Calculated properties

Compound & Symmetry & System & Method & Remark & Result & experiment \\
\hline
Cu$_{2}$O$_{3}$Sr & Pmmn, #59 & -1.5% [001] uniaxial strain & r2SCAN meta-GGA & - & DOS within ~0.4 eV of E$_{F}$ 0.297 states/eV per atom; E$_{strain}$ 0.988 meV atom⁻¹; applied uniaxial stress (σ > 0 for tension) -1.577 GPa & - \\
In5SnSb3Te & P1 & -3.6% uniaxial strain along [010] & GAM & without LO-TO splitting & highest Γ-point phonon frequency 168 cm^-1 & - \\
MgSi$_{4}$Y$_{2}$Zn$_{3}$ & Fmmm, #69 & - & DFT-LDA & - & DOS within ~0.4 eV of E$_{F}$ 0.310 states/eV per atom & - \\
Pb2SnS2Te & P-3m1 & - & PET-OMAD-S (machine-learned potential) & - & bulk modulus K 51 GPa & - \\
CaGeP2O8 & C2/m & - & GGA-PBEsol & - & enthalpy of formation -2.40 eV per atom & - \\
CuMn$_{4}$Pd$_{3}$ & P4/mmm, #123 & - & GGA-PBEsol & not the ground state & bulk modulus K 145 GPa & - \\
C$_{4}$HfTaW$_{4}$ & P2/m, #10 & - & GGA-PBEsol & - & polycrystalline longitudinal elastic wave velocity v$_{l}$ 5.837 km s⁻¹; polycrystalline shear wave velocity 3.184 km s⁻¹; θ$_{D}$ from the mean sound velocity 462.7 K & - \\
FeSb$_{2}$ & I4/mcm, #140 & constrained to the FeBi$_{2}$ lattice & DFT-LDA & - & DOS within ~0.2 eV of E$_{F}$ 0.879 states/eV per atom; spin polarization near the Fermi level -55.51 %; largest atomic spin magnetic moment 2.705 μB & - \\
InAl2N3 & Imm2 & +1% biaxial strain in the (010) plane, other dimensions held & GAM & - & E$_{strain}$ 2.613 meV atom⁻¹; direction-averaged in-plane stress σ$_{ip}$ (positive for tension) 3.666 GPa & - \\
chalcopyrite As$_{2}$CdGe & I$\bar{4}$2d, #122 & - & r2SCAN meta-GGA & - & enthalpy of formation -0.16 eV per atom & formation enthalpy = -64.8 kJ/mol \\
AlInNb2O8 & P2 & - & HISS & - & average volume per atom 10.8 Å^3/atom & - \\
PdRhTi$_{4}$ & P4/mmm, #123 & - & AM05 & - & DOS within ~0.2 eV of E$_{F}$ 0.701 states/eV per atom & - \\
BPd$_{2}$ & C2/m, #12 & - & GGA-PBEsol & - & intrinsic resistivity at 300 K 14.6 μΩ-cm & - \\
InNiSi$_{2}$Y & I$\bar{4}$m2, #119 & - & MACE-MPA-0 (machine-learned potential) & - & elastic stiffness c44 20.38 GPa; ν$_{H}$ 0.365; polycrystalline longitudinal elastic wave velocity v$_{l}$ 4.853 km s⁻¹; polycrystalline shear wave velocity 2.234 km s⁻¹; θ$_{D}$ from the mean sound velocity 287.3 K & - \\
KNa2P & Fm-3m & - & rSCAN & - & enthalpy of formation -0.39 eV per atom & - \\
CNNbTi & P2$_{1}$/m, #11 & - & HISS & - & computed VBM–CBM gap 0.00 eV & - \\
Nb$_{4}$S$_{3}$Se & P$\bar{6}$m2, #187 & - & r2SCAN meta-GGA & - & calculated density 6.987 g/cm³; mean NN distance 2.536 Å; a 6.686 Å; c 3.357 Å; average distance from S to its 6 nearest neighbors 2.522 Å; average distance from Se to its 6 nearest neighbors 2.678 Å & - \\
AlB2-type ScZn$_{2}$ & - & - & DFT-LDA & doubtful: it includes the strain energy of another functional's geometry & enthalpy of formation -0.41 eV per atom & - \\
RhSnSr & P4/nmm, #129 & +1% [110] uniaxial strain & PBEsol+DMFT & - & largest screened d-shell local moment in the paramagnetic phase 0.110 μB; maximum equal-time d-shell moment 1.124 μB; m*/m$_{band}$ 1.093 & - \\
Al$_{3}$RhRu$_{3}$Ti & Amm2, #38 & - & MACE-MPA-0 (machine-learned potential) & - & average volume per atom 13.9 Å^3/atom & - \\
MoW$_{2}$ & Cmcm, #63 & - & GGA-PBEsol & - & DOS within ~0.2 eV of E$_{F}$ 0.508 states/eV per atom & - \\
TiW6 & R-3m & - & HSE12s & - & average volume per atom 15.7 Å^3/atom & - \\
CuO$_{4}$Zn$_{3}$ & Pm$\bar{3}$m, #221 & - & vdW-DF-C09 & - & average volume per atom 9.6 Å^3/atom & - \\
Ge$_{2}$Si$_{2}$TaTi & C2, #5 & - & GGA-PBEsol & - & enthalpy of formation -0.50 eV per atom & - \\